Computed values

## TlGaS2 (thallium thiogallate) (space group I222)
PBEsol results
remark: doubtful: the cell and its end members may not have kept one structure
enthalpy of mixing ΔH_mix from the I4/mcm end members TlS and GaS: 16.21 meV per atom

## TlGa3S4 (space group I422)
r2SCAN results
remark: doubtful: the cell and its end members may not have kept one structure
enthalpy of mixing ΔH_mix from the I4/mcm end members TlS and GaS: -147.2 meV per atom